First-principles data

[HSE06 ΔSCF on r²SCAN+rVV10 geometries] hydroxylated monoclinic HfO2(-111), with 2.3 terminal OH and 2.3 bridging OH per nm², C atom (in C9H17N2Zr; bonded to 3 H and N; one of 4 alike) of the adsorbed product of the step O-H* + ZrCp(NMe2)3 → O-Zr(C5H5)(NMe2)2* + HNMe2, coverage 0.76 per nm² (remark: not checked against measurements; the product may have lower forms): core-level C 1s binding-energy shift (relative to C bonded to 3 H and N in gaseous ZrCp(NMe2)3) = -0.52 eV
[RPBE] diffusion of the O interstitial or interstitialcy along the Σ13 (31-40) twin boundary in WC-type TaN (remark: not checked against measurements): migration barrier (along [0001]) = 2.13 eV, migration barrier (along [5-720]) = 6.20 eV, migration barrier in the easiest direction minus the bulk's = -1.63 eV, migration barrier in the easiest direction minus the bulk's, plus the segregation energy = -5.00 eV
[ωB97M-V//r²SCAN+rVV10] fluorinated (-111) facet of m-ZrO₂ carrying 18.0 F per square nanometre, reaction Zr(tfac)3* + F* → Zr vacancy + ZrF(tfac)3(g) (tfac = trifluoroacetylacetonate) at a top Zr atom (originally bonded to 6 F; already out on the surface, 6.4 Å from its lattice site), restructured surface, 1.33 nm² supercell (remark: not checked against measurements; crowded by its periodic images; includes a rearrangement of the surface; the surface has many rebuilt forms, and lower ones may exist; the surface is metastable, as it has a lower form): desorption energy of the etch product = 3.68 eV
[B3LYP-D4/C-PCM] second transition state in the aqueous cleavage of the Hf-O bond of Hf(OH)3-OY(OH)2(H2O) (a cluster model of doped or mixed HfO2) by F⁻, 3 further explicit waters, etchant at 1 mol/L, a path on which the metal first binds the new group; at this point: Hf-O breaks: magnitude of the imaginary frequency = 78 cm-1
[HISS] near-interface Si dangling bond (three O neighbours) with an extra Cl, SiO₂ on Si(001) model 2, depth in a-SiO₂ = 2.6 Å, relative to interface 1 (remark: one site in one model; shallow levels aren't counted; a lower structure may be missing): stable charge across the gap of Si = 0.00 e
[hybrid DFT (HSE06)] monoclinic ZrO₂ (space group P2₁/c, #14), complex of titanium substituting for zirconium and silicon substituting for zirconium, lowest formation energy configuration for each q (remark: not checked against measurements): relaxation volume (charge -1, Fermi level at the valence band top) = -0.8 Å³, relaxation volume (charge -1, Fermi level at the conduction band bottom) = -0.3 Å³
[binary-encounter-Bethe (BEB) theory on G0W0 levels//ωB97X-D3(BJ)] gaseous CoI2, name: cobalt diiodide (remark: not checked against measurements): total electron-impact ionization cross section at 10 eV = 0.00490 Å², total electron-impact ionization cross section at 12 eV = 1.43 Å², total electron-impact ionization cross section at 15 eV = 4.03 Å², total electron-impact ionization cross section at 20 eV = 7.37 Å², total electron-impact ionization cross section at 30 eV = 11.3 Å², total electron-impact ionization cross section at 50 eV = 13.6 Å²
[RPBE//PBE0-D3(BJ)] the gas-phase reaction CH3CH2NH2 → C2H5 + NH2 (remark: not checked against measurements): reaction enthalpy at 298 K = 317.5 kJ/mol
[PBEsol on HSE06 geometries] A-type La₂O₃, tin substituting for lanthanum, charge -2, spin 1/2, about C1 symmetry, nucleus: O with 5 La at 2.40 to 2.83 Å, 3.41 Å from the atom with the most spin (remark: this charge is never the stable one): isotropic ¹⁷O hyperfine coupling a = -6.38 MHz, axial ¹⁷O hyperfine coupling b (A∥ = a + 2b) = -2.15 MHz, quadrupole coupling eQVzz/h of ¹⁷O = 1.24 MHz, net spin on the atom (in its Voronoi cell) = 0.021 electrons
[DFT (r2SCAN)] a-In-Zn-O (cation ratio In:Zn = 2:1), O atom (neighbours Zn at 1.88 Å (which has 4 O), Zn at 2.01 Å (5 O), In at 2.12 Å (6 O); 2.95 Å from the defect) at an O vacancy (charge +2; the missing O was bonded to 2 In and 1 Zn; nearest metals In at 2.1 Å, Zn at 2.4 Å, In at 3.0 Å, Zn at 3.0 Å and In at 3.2 Å) (remark: such values missed their lab check; a learned potential made the glass; includes a lasting rearrangement of the glass): quadrupole coupling C_Q of ¹⁷O = 4.43 MHz, field-gradient asymmetry η = 0.57
[r²SCAN+rVV10//rev-vdW-DF2] CH₃CHC* → CH₂CHC* + H* on θ-CuAl₂(101) (Al/Cu-terminated) (remark: the same calculation in rev-vdW-DF2 missed its lab check): activation barrier from the adsorbed reactant = 1.44 eV
[DD-PBE0 on HSE06 geometries] wurtzite GaN (space group P63mc), Li on Ga's site next to S on N's site, charge +1, spin 1, about Cs symmetry, nucleus: Li with 3 N at 1.88 to 2.13 Å, 1 S at 2.29 Å and 1 Ga at 2.69 Å, part of the defect, 2.12 Å from the atom with the most spin: quadrupole coupling eQVzz/h of ⁷Li = 0.30 MHz, net spin on the atom (in its Voronoi cell) = 0.062 electrons
[DFT (r2SCAN)] zinc-blende GaP (space group F-43m, #216), complex of silicon substituting for gallium and cadmium substituting for gallium, charge 0, Cs symmetry, atom: the defect's Si, with 4 P as neighbours: on-site force constant (stiffest axis, with all other atoms held) = 15.5 eV/Å², on-site force constant (middle axis, with all other atoms held) = 14.1 eV/Å², on-site force constant (softest axis, with all other atoms held) = 13.5 eV/Å²
[optB88-vdW//rev-vdW-DF2] SiH₃Cl* → SiH₃* + Cl* on Co/Si-terminated CoSi(100) with 3.4 preadsorbed CO per nm², slab cell with a surface area of 1.17 nm² (remark: the same calculation in rev-vdW-DF2 missed its lab check on clean surfaces' barriers; the barrier may be too high, as the path starts above the reactants' lowest state; the clean surface's value is doubtful): energy of the transition state less that on the clean surface, both relative to the gas = 0.03 eV
[r²SCAN+rVV10 on rev-vdW-DF2 geometries] bare MgO(100), ordered monolayer of the thiol C18H38S (R-SH → RS* + H*, R = octadecyl, H* on a surface anion), 3.79 molecules per nm², 1 per cell (remark: this kind of calculation missed its lab check; such changes were mostly too negative; protons moved, so the layer isn't quite the equation's product): change in work function on coating (the step in the vacuum level, with no band bending) = -1.02 eV
[r²SCAN on r²SCAN+rVV10 geometries] hydroxylated wurtzite ZnO(0001), with 5.6 bridging OH per nm², surface Zn atom (bonded to 3 O, and to N of the adsorbate; 1.3 Å below the adsorbate-free surface's top heavy atom) beside intact adsorbed trisilylamine, coverage 0.92 per nm² (remark: the slab has an unscreened polarization field; at best metastable, as a reacted form is lower; a bond of the surface opens): Bader charge of Zn (ground state) = 1.25 e, Bader charge of Zn (with the core hole, counting its charge) = 1.83 e
[DD-RSH-CAM] cubic ordered Mg₀.₂₅Zn₀.₇₅Se (space group P-43m, #215), tin substituting for magnesium, alloy with an ordered atomic arrangement (remark: a further charge may be stable): highest stable charge = 2 e, lowest stable charge = 0.00 e
[r²SCAN with half a core hole] a-Ga-Zn-O (cation ratio Ga:Zn = 1:1), O atom (neighbours Ga at 1.84 Å (which has 4 O), Zn at 1.99 Å (5 O), Zn at 2.05 Å (4 O), Zn at 2.11 Å (4 O)), pristine, quenched model 7, 1 eV broadening, energies calibrated against the measured ZnO peak (remark: such values missed their lab check; a learned potential made the glass): onset of the O K-edge absorption (where the cross-section reaches 0.25 Mb) = 532.38 eV, centroid of the O K-edge absorption (over 528 to 548 eV) = 539.12 eV, peak energy of the O K-edge absorption (1st of 2 peaks) = 535.9 eV, peak energy of the O K-edge absorption (2nd of 2 peaks) = 542.3 eV
[r²SCAN with a full core hole] a-In-Ga-O (cation ratio In:Ga = 2:1), O atom (neighbours Ga at 2.07 Å (which has 5 O), In at 2.15 Å (6 O), In at 2.23 Å (5 O), In at 2.30 Å (6 O)), pristine, quenched model 5, 1 eV broadening, energies calibrated against the measured ZnO peak (remark: not checked against measurements; a learned potential made the glass): peak cross-section of the O K-edge absorption (1st of 2 peaks) = 1.38 Mb, peak cross-section of the O K-edge absorption (2nd of 2 peaks) = 0.60 Mb
[HSE06 on r²SCAN geometries] amorphous Ga-Zn oxide (Ga:Zn = 5:1), O atom (bonded to 3 Ga and 1 Zn; to 2 Ga and 1 Zn without the defect; 2.51 Å from the defect) at an O vacancy (charge +2; the missing O was bonded to 3 Ga; nearest metals Ga at 1.9 Å, Ga at 2.8 Å, Ga at 2.9 Å, Ga at 3.1 Å and Ga at 3.6 Å) (remark: such values missed their lab check; a learned potential made the glass; includes a lasting rearrangement of the glass): quadrupole coupling C_Q of ¹⁷O = 3.12 MHz
[r²SCAN+rVV10 on rev-vdW-DF2 geometries] bare (111)-oriented iridium surface, ordered monolayer of the carboxylic acid C8H8O2 (R-COOH → RCOO* + ½ H2, R = benzyl) (remark: this kind of calculation missed its lab check): packing density with the lowest energy per molecule (out of 3.93, 4.49 and 5.24) = 3.93 molecules/nm²
[HSE06//r²SCAN+rVV10] initially bare InP(110), after adsorbing 20.4 F per nm², removal of one surface atom as InF(g), 1.47 nm² cell (remark: not checked against measurements; a rebuilt layer, which a real surface needn't reach; an upper bound): removal energy (at the easiest site found, with any ligands taken from the surface) = 3.81 eV
[HSE06 on r²SCAN+rVV10 geometries] Al_Hf at the 180° domain wall on (010) in polar orthorhombic HfO₂ (space group Pca2_1), tetragonal pattern kept, polar layers in register, -2% biaxial strain across the polar axis, charge -1, defect at (0, 0, 0) of the non-polar parent cell, one defect per 52 Å² of wall, wall moving with O staying in its cation tetrahedron (remark: not checked against measurements; the wall slides freely from some places; a well on the path isn't counted; uncorrected for its images' field, which can attract the wall): highest overall climb for the wall to pass the defect (easier direction) = 0.403 eV, highest overall climb for the wall to pass the defect (harder direction) = 0.403 eV
[harmonic transition-state theory on rev-vdW-DF2] surface reaction NH₃(ads) + F(ads) → NH₂(ads) + HF(ads) on Pt(111) (remark: this method missed its lab check on barriers; a lower minimum lies just before the saddle): log10 of the forward rate constant in s⁻¹ (200 °C, per site at unit coverages) = 7.6, log10 of the forward rate constant in s⁻¹ (300 °C, per site at unit coverages) = 8.5, log10 of the forward rate constant in s⁻¹ (400 °C, per site at unit coverages) = 9.1
[RPBE//rev-vdW-DF2] surface reaction SiCl₂N(CH₃)₂_ads → SiClN(CH₃)₂_ads + Cl_ads on Ti₅Si₃(0001), Si/Ti termination (remark: the program warned about an electronic state; the barrier may be too low, as DFT didn't follow the whole path): activation barrier from the adsorbed reactant = 0.84 eV
[PBEsol ΔSCF on HSE06 geometries] SiO2 on Si3N4, Si atom (bonded to 2 O at 1.68 to 1.69 Å, 1 N at 1.71 Å and 1 Si at 2.36 Å; 1.4 Å from the defect's centre; 0.3 Å into the amorphous SiO2 from the interface) at an O vacancy (charge -2; 0.4 Å into the amorphous SiO2 from the interface) in a stack (remark: atoms' shifts narrowly missed their lab check; one small model of the interface; the carrier is trapped on other atoms nearby; the frozen core made Si's shifts 12% too large in test molecules): core-level Si 2p binding-energy shift (relative to the same atom without the defect) = -2.41 eV, initial-state part of the Si 2p shift (relative to the same atom without the defect) = -1.60 eV, final-state (screening) part of the Si 2p shift (relative to the same atom without the defect) = -0.81 eV
[PBEsol ΔSCF on HSE06 geometries] HfO₂/SiO₂/Si₀.₇₅Ge₀.₂₅(001) (channel strained to Si), Si atom (bonded to 3 Si at 2.31 to 2.33 Å and 1 Ge at 2.37 Å; 4.0 Å from the defect's centre; 6.0 Å into the Si0.75Ge0.25 from the Si0.75Ge0.25/SiO2 interface at the channel's upper face) at C on Si's site with added H (charge 0; spin moment 1 μB; 3.1 Å into the Si0.75Ge0.25 from the Si0.75Ge0.25/SiO2 interface at the channel's upper face) in a stack (remark: atoms' shifts narrowly missed their lab check; one small model of the interface; the alloy is an ordered stand-in; the frozen core made Si's shifts 12% too large in test molecules): initial-state part of the Si 2p shift (relative to the same atom without the defect) = -0.10 eV, final-state (screening) part of the Si 2p shift (relative to the same atom without the defect) = -0.01 eV
[HSE06 at r²SCAN's lattice] cubic diamond (C), complex of an interstitial hydrogen atom and a substitutional sulfur atom, C3v-symmetric defect, net charge +1: bond length H-S (at the defect) = 1.278 Å
[DFT (r2SCAN)] GaAs (space group F-43m), ordered alloy with Se on 1 of 8 As sites, neutral Ga8As7Se cell of symmetry F-43m, in tension along [111], other stresses relaxed: strain energy (at 1% tensile strain) = 0.6 meV/atom, strain energy (at 2.5% tensile strain) = 3.9 meV/atom, strain energy (at 5% tensile strain) = 15.9 meV/atom, strain energy (at 7.5% tensile strain) = 35.7 meV/atom, strain energy (at 10% tensile strain) = 62.8 meV/atom, strain energy (at 12.5% tensile strain) = 95.4 meV/atom
[HSE06 at r²SCAN's lattice] 4H-SiC (space group P63mc), B on C's site next to S on C's site, 4H polytype, charge +1, Cs symmetry, atom: the defect's B, with 4 Si as neighbours: single-atom (Einstein) wavenumber (stiffest axis, with all other atoms held) = 865 cm-1
[r²SCAN+rVV10] SnF₄ surface with (001) orientation, reaction Sn(OCH3)3* + F* + CH3OH(g) → Sn(OCH3)4* + HF(g) at a top Sn atom (originally bonded to 6 F), 1.65 nm² slab cell (remark: not checked against measurements; a state may be metastable): reaction energy of the ligand's uptake = 0.62 eV
[optB86b-vdW] 3-layer stack of α-In2Se3-type In2S3 (fourfold side down) in AbBcA BaAcB AbBcA stacking, site letters run upward through the stack, cations lowercase and anions uppercase (remark: not checked against measurements; rough, as the gap is nearly or fully closed): spacing between the facing atomic planes of layers 1 and 2 (from the bottom) = 2.916 Å, spacing between the facing atomic planes of layers 2 and 3 (from the bottom) = 2.915 Å